LDA run on wurtzite Al0.75Sc0.25N with La on 8.33% of the cation sites, (0001) film at 0% biaxial strain, one quasi-random Al32Sc12La4N48 cell, uniform polarization reversal through the layered hexagonal structure (remark: the same calculation in r2SCAN+rVV10 missed its lab check; real films switch at far lower fields) finished: ideal coercive field from the steepest point of the switching energy profile, forward = 26.4 MV/cm, Ec (intrinsic, max. path slope, backward) = 25.5 MV/cm
r2SCAN molecular dynamics run on bare Ge(100), with buckled dimers (p(2×2)), one impact of a neutral 25 eV Ar atom, incident along the normal, on a line that passes 0.78 Å from Ge 3.0 Å below the top and 1.28 Å from Ge 4.4 Å below the top, slab at 0 K (remark: not checked against measurements; one trajectory, not a mean) finished: kinetic energy Ek of Ar after scattering from the surface = 6.47 eV, ratio of outgoing to incoming kinetic energy for scattered argon = 25.9 %, polar emission angle of reflected argon, measured from the target normal = 24 degrees, total scattering angle of reflected Ar with respect to the incident beam direction = 156 degrees
r2SCAN + Boltzmann transport with a constant relaxation time run on Lu2Zn17 [R-3m], r2SCAN structure (remark: this method missed its lab check on Hall coefficients for a constant mean free path; the mean Hall coefficient's sign depends on the scattering that is assumed) finished: ordinary low-field Hall coefficient RH for B ∥ a at 295 K (negative for electrons) = -0.805 ×10⁻¹⁰ m³/C, ordinary weak-field Hall coefficient at 295 K with the field along the c axis (negative for electron-like carriers) = 0.423 ×10⁻¹⁰ m³/C, orientationally averaged weak-field ordinary Hall coefficient at 295 K = -0.396 ×10⁻¹⁰ m³/C
ωB97M(2)//PBE0-D3(BJ) run on gas-phase reaction [BH2Me]2 → 2 BH2Me (remark: not checked against measurements) finished: heat of dissociation at 298 K = 134.8 kJ/mol
r2SCAN ΔSCF on r2SCAN+rVV10 geometries run on clean (0001) face of Al2O3 in the alpha phase, surface O atom (bonded to 2 Al, and to B of the adsorbate; 0.5 Å above the adsorbate-free surface's top heavy atom; one of 2 alike) beside reacted BCl3 (split into BCl2 (on Al and O) and Cl (on Al)), coverage = 0.73/nm2 (remark: its lab check passed, but had no case like this; other products may be lower) finished: O 1s binding energy (referenced to the vacuum level of the adsorbate-free surface, calibrated to one measured line) = 536.81 eV, EB(O 1s) − EB(substrate O 1s) = 1.48 eV, initial-state term of ΔEB(O 1s) relative to the substrate line = 1.27 eV, final-state relaxation term in BE(O 1s) − BE(substrate O 1s) = 0.21 eV
PBEsol ΔSCF on r2SCAN+rVV10 geometries run on 2×1-reconstructed Si(100) slab with both atoms of every dimer singly H-terminated, surface Si atom (bonded to H and 3 Si, and to Ru of the adsorbate; 0.2 Å below the adsorbate-free surface's top heavy atom) beside the adsorbed product of the step Si-H* + Ru(EtCp)(dmpd) → Si-Ru(EtCp)* + Hdmpd (dmpd = 2,4-dimethylpentadienyl), coverage = 0.85/nm2 (remark: its lab check passed, but had no case like this; the product may have lower forms) finished: Si 2p3/2 binding energy (referenced to the vacuum level of the adsorbate-free surface, calibrated to one measured line) = 104.06 eV, EB(Si 2p3/2) − EB(substrate Si 2p3/2) = 0.07 eV
rev-vdW-DF2 run on atomic Cl adlayer on the Ni/Si-terminated NiSi(010) surface (b < a < c), surface cell area 1.16 nm² finished: WF at 11.3 per nm² = 5.73 eV, average Bader charge per adsorbate at a coverage of 11.3 nm⁻² = -0.59 e
harmonic transition-state theory on optB88-vdW//rev-vdW-DF2 run on the reaction SiN(CH3)2* + H* → HN(CH3)2* + Si* on Si-terminated tetragonal WSi2(112) (remark: the same calculation in rev-vdW-DF2 missed its lab check on barriers; the saddle is only one stage's, and another may be higher; DFT didn't follow the whole path) finished: lg(kf/s⁻¹) at 200 °C, site-normalised, unit coverages = 0.0, lg(kf/s⁻¹) at 300 °C, site-normalised, unit coverages = 2.3, lg(kf/s⁻¹) at 400 °C, site-normalised, unit coverages = 3.9, common logarithm of the rate constant of the back reaction in s⁻¹ per site, at 300 °C and unit coverages = 3.8
HSE06 run on HfZrO4 [P21], N on O's site, an ordered alloy, on the 2a site with 2 Zr + 1 Hf + 1 O neighbours at a mean 2.21 Å finished: shortest N–O separation, defect charge +2 = 1.38 Å, off-center displacement of N (charge state +2) = 1.01 Å, shortest N–O separation, defect charge +1 = 1.52 Å, off-center displacement of N (charge state +1) = 0.40 Å, shortest N–Zr separation, defect charge 0 = 2.11 Å, off-center displacement of N (charge state 0) = 0.03 Å
r2SCAN+rVV10 run on Sr-substituted polar orthorhombic Hf0.5Zr0.5O2 with Sr on 3.12% of cation sites and 1.56% of the O sites vacant to compensate it, single-domain (001) epitaxial film at -1% in-plane biaxial strain, single Zr16Hf15SrO63 SQS, 1 ∥ long axis, 3 ∥ polarization defined relative to the fluorite phase (remark: not checked against measurements) finished: clamped-film piezoelectric coefficient d33,f along the film normal = -3.20 pm/V
r2SCAN run on non-crystalline In-Zn oxide of metal composition In:Zn = 1:1, O atom (bonded to 2 In and 2 Zn; 3.57 Å from the defect) at an O vacancy holding one H (charge +1; as H on metal; the missing O was bonded to 4 In; nearest metals In at 2.1 Å, In at 2.1 Å, In at 2.4 Å, In at 2.5 Å and In at 3.6 Å) (remark: not checked against measurements; a learned potential made the glass; without the cell's charged background, about 0.2 eV higher per unit of positive charge; with the core hole its sign may differ) finished: O 1s binding energy shift without final-state effects, relative to the O average in the defect-free film = -0.22 eV, O 1s BE shift (initial state only, same atom, defective minus pristine) = 0.06 eV
r2SCAN+rVV10 run on cerium-doped ZrO2, monoclinic P21/c polymorph, 12.5% cation-site doping, +2% biaxial strain relative to the polar phase's (001) plane, lowest-energy orientation for this phase, one Zr28Ce4O64 SQS cell finished: lattice parameter β of the monoclinic cell = 99.0 degrees, volume per cation = 36.26 Å³, average in-plane stress (positive = tensile, negative = compressive) = 0.5 GPa
r2SCAN run on tetragonal (P42/nmc) Hf0.5Zr0.5O2 with Co on 6.25% of the cation sites and compensating vacancies on 3.12% of the O sites, stress-free, one quasi-random Hf15Zr15Co2O62 cell (remark: the same calculation in r2SCAN+rVV10 missed its lab check) finished: relative energy (polar Pca2_1 phase = 0) = 7.9 meV per formula unit
scalar-relativistic ωB97M-V run on isolated neutral Be–Na atom pair, lowest state found, E(AB) − E(A) − E(B) (remark: not checked against measurements) finished: interaction energy at a separation of 0.05 Å = 9151.6 eV, interaction energy at a separation of 0.07 Å = 5875.4 eV, interaction energy at a separation of 0.1 Å = 3534.5 eV, interaction energy at a separation of 0.125 Å = 2495.8 eV, interaction energy at a separation of 0.15 Å = 1837.9 eV, interaction energy at a separation of 0.2 Å = 1089.6 eV
transition-state theory on r2SCAN on r2SCAN+rVV10 geometries run on OSG network (SiCOH) of composition Si30C10O55H30 with a third as many CH3 groups as silicon atoms, one N2 molecule (remark: not checked against measurements; the glass is a bond-switching model; uncertain by an order of magnitude or more; a real film may be far more permeable; in some cells what the saddle joins is unconfirmed, or the top is approximate, as no saddle converged, or the barrier is only a lower bound for its path) finished: decadic logarithm of the gas permeability coefficient in mol/(m s Pa), low-concentration limit, 25 °C, median of 5 model cells = -26.2, decadic logarithm of the gas permeability coefficient in mol/(m s Pa), low-concentration limit, 200 °C, median of 5 model cells = -22.0, decadic logarithm of the gas permeability coefficient in mol/(m s Pa), low-concentration limit, 400 °C, median of 5 model cells = -19.7
RPBE on rescaled rev-vdW-DF2 geometries run on one Zn-for-Al substitution 4.0 Å deep in Al3Ti(110) with Al termination (remark: the same calculation in rev-vdW-DF2 missed its lab check on pure metals) finished: Zn_Al defect formation energy with chemical potentials from solid Zn and solid Al = 0.55 eV
r2SCAN run on CuAl2 [I4/mcm], Ti-for-Al substitution, theta-phase crystal structure, 96 atomic sites per supercell finished: Bader charge on Ti = 1.12 e, minimum Ti-Cu distance = 2.67 Å, off-centre shift of titanium relative to its lattice site = 0.18 Å, number of atoms in the first coordination shell around Ti = 11, relaxation volume = 0.8 Å³, algebraically smallest principal value of the double-force tensor = -2.2 eV
a collision-limit estimate on ωB97M-V//PBE0-D3(BJ) run on the gas-phase reaction AsFCl2 → AsCl2 + F (remark: not checked against measurements) finished: maximum possible log10 k∞ at 200 °C, k∞ in s⁻¹ = -31.4, maximum possible log10 k∞ at 300 °C, k∞ in s⁻¹ = -22.9, maximum possible log10 k∞ at 400 °C, k∞ in s⁻¹ = -17.0
transition-state theory on HSE06-D3(BJ)//r2SCAN+rVV10 run on amorphous TiO2 with 4.1 OH per nm², reaction [C2H3O2]* + MoCl5 → Cl* + [C2H3O2]MoCl4* at a full inhibitor layer of acetic acid (bound by AcOH + OH* → C2H3O2* + H2O; 4.1 per nm²), less one molecule per cell,, 1.46 nm² cell, gas at 10 Pa (remark: not checked against measurements; an unconfirmed saddle; one patch of a glass that a learned potential made; other bonds change too; with estimated vibrations) finished: log10(k/s⁻¹) from the adsorbed state at 400 °C = 3.4
r2SCAN run on a-InGaZnO4 (cooling rate 270 K/ps), O atom (bonded to 2 In, 1 Ga and 1 Zn; 3.44 Å from the defect) at an O vacancy (charge +2; the missing O was bonded to 1 In and 2 Ga; nearest metals Ga at 1.6 Å, Ga at 2.1 Å, In at 2.3 Å, In at 3.3 Å and Zn at 3.6 Å) (remark: not checked against measurements; a learned potential made the glass; includes a lasting rearrangement of the glass; without the cell's charged background, about 0.2 eV higher per unit of positive charge; with the core hole its sign may differ) finished: O 1s binding energy shift without final-state effects, relative to the O average in the defect-free film = 0.68 eV, O 1s BE shift (initial state only, same atom, defective minus pristine) = 0.28 eV
transition-state theory on rev-vdW-DF2//r2SCAN+rVV10 run on amorphous SiO2 with 4.1 OH/nm², hexafluoroacetylacetone (enol) adsorbed, at a gas pressure of 10 Pa, in a 1.45 nm² simulation cell (remark: not checked against measurements; one patch of a glass that a learned potential made; the slab has a lower form) finished: log10 of the equilibrium site occupancy (fraction of sites) by the intact molecule at 250 °C, neglecting reactions = -7.5
RPBE on rescaled rev-vdW-DF2 geometries run on substitutional P on the Ta site 0.9 Å below the N-terminated ε-TaN(10-11) surface, P shifts off the site during geometry optimization (remark: the same calculation in rev-vdW-DF2 missed its lab check on pure metals; metastable, as a structure with a displaced host atom lies lower) finished: P-on-Ta defect formation energy E_f (chemical potentials: gas-phase PH3 − 3/2 H2 for P, elemental solid for Ta) = 2.11 eV, energy of the impurity at this site relative to the same kind of site 3.3 Å deep (negative means more stable here) = -2.08 eV
r2SCAN-D4//ωB97X-D3(BJ) run on pre-reaction complex of the gas-phase ligand exchange AlH(CH3)2 + AlCl3 → AlH(CH3)Cl + Al(CH3)Cl2, total electron spin 0 (remark: not checked against measurements) finished: enthalpy relative to the separated reactants at 298 K = -153.3 kJ/mol
rev-vdW-DF2 on r2SCAN+rVV10 geometries run on amorphous SiO2 network averaging 1/6 OH group per Si atom (model stoichiometry Si36O75H6), reaction Si-O + NH3 → Si-NH2 + H-O of one molecule with one Si-O bond, single reaction site picked for a low TS: breaking bond 1.64 Å, first shell of attacked Si 4 O, first shell of leaving O 2 Si, angle at leaving atom 120° (remark: the same calculation in r2SCAN+rVV10 missed its lab check on reaction energies; the glass is a bond-switching model) finished: ΔEr with respect to the isolated gas molecule and the empty glass host (exothermic if < 0) = 0.07 eV
r2SCAN+rVV10 run on Mg-substituted polar orthorhombic Hf0.5Zr0.5O2 with Mg on 3.12% of cation sites and 1.56% of the O sites vacant to compensate it, (111) film with εxx = εyy = +1% in the film plane, one Zr16Hf15MgO63 SQS supercell, homogeneous reversal via space group Pbcm, O atoms traversing the cation planes finished: mean anion displacement between the two polarization states, relative to the cations = 0.725 Å, mean effective charge of an anion over its switching displacement = -2.01 e
ωB97M-V//PBE0-D3(BJ) run on gas-phase reaction GaMe2Cl → GaMe2 + Cl (remark: not checked against measurements) finished: DH_298 (bond dissociation enthalpy) = 458.7 kJ/mol, ΔG (298 K, 1 bar) = 419 kJ/mol, ΔG (500 K, 1 bar) = 392 kJ/mol, ΔG (700 K, 1 bar) = 365 kJ/mol
r2SCAN run on non-crystalline In–Ga–Zn oxide with [In]:[Ga]:[Zn] = 1:2:1, Zn atom (neighbours O at 1.93, 1.97, 2.06 and 2.19 Å; H at 1.72 Å; nearest metal Ga at 2.93 Å; 1.72 Å from the defect) at interstitial H (charge 0; as H on metal; nearest metals Zn at 1.7 Å, Ga at 2.3 Å, Ga at 2.6 Å, Ga at 2.9 Å and Ga at 3.0 Å) (remark: a learned potential made the glass; this form is never the stable one in HSE06) finished: s-orbital spin population in the atom's PAW sphere = -0.009 electrons, p component of the local spin magnetization in the PAW sphere = 0.008 electrons, d contribution to the atomic spin moment inside the PAW sphere = 0.076 electrons
HSE06 ΔSCF on r2SCAN+rVV10 geometries run on hydroxyl-covered monoclinic HfO2(-111) with OH densities of 2.3 nm⁻² (terminal) and 2.3 nm⁻² (bridging), surface O atom (bonded to H and 2 Hf, and to Hf of the adsorbate; donating an H bond to O; 0.5 Å below the adsorbate-free surface's top heavy atom) beside intact adsorbed Hf(MeCp)2Me(OMe), coverage = 0.76/nm2 (remark: its lab check passed, but had no case like this) finished: O 1s binding energy (referenced to the vacuum level of the adsorbate-free surface, calibrated to one measured line) = 536.11 eV, EB(O 1s) − EB(substrate O 1s) = 0.91 eV
one-shot HSE06 on r2SCAN+rVV10 orbitals and geometries run on a free-standing (110) film of 12 cation layers cut from zinc blende (F-43m) AlN, indexed on a 4.4 × 4.4 × 4.4 Å cell, bare (remark: not checked against measurements; the k-mesh can miss a band edge) finished: ionisation energy (mean of both faces) = 6.49 eV, average electron affinity (EA) of the top and bottom surfaces = 2.46 eV, calculated electronic band gap (counting any surface states) = 4.03 eV
HSE06 run on Si2N2O [Cmc21], C on N's site next to a vacancy of O, charge +2, spin 1/2, about C1 symmetry, nucleus: C with 3 Si at 1.80 to 1.81 Å, part of the defect and with the most spin finished: isotropic HFCC for ¹³C = 60.2 MHz, b(¹³C) (where A∥ = a + 2b) = 67.0 MHz, integrated spin magnetization in the atom's Voronoi volume = 0.799 electrons, s-orbital spin population in the atom's PAW sphere = 0.021 electrons, integrated p spin density inside the atomic PAW sphere = 0.374 electrons
LC-ωPBE-D3(BJ)/SMD//B3LYP-D4 run on aqueous cleavage of the Si-Si bond of SiH3-SiH3 (a cluster model of silicon) by HO2⁻ (keeping its O-O bond), associative pathway, 3 additional explicit waters, etchant concentration 1 mol/L (remark: this method missed its lab check) finished: Gibbs free energy barrier at 25 °C (largest rise from the reactants or any preceding minimum) = 75.2 kJ/mol, log10 of the per-bond transition state theory rate in s⁻¹ at 25 °C in 1 M etchant = -0.4
LDA run on wurtzite GaN:O with 6.25% anion-site substitution and 2.08% of cation sites vacant for charge compensation, Ga47N45O3 cell relaxed to zero stress, spatially uniform P reversal passing through the layered hexagonal configuration (remark: the same calculation in r2SCAN+rVV10 missed its lab check; real films switch at far lower fields) finished: ideal coercive field from the steepest point of the switching energy profile, forward = 40.8 MV/cm, Ec (intrinsic, max. path slope, backward) = 40.7 MV/cm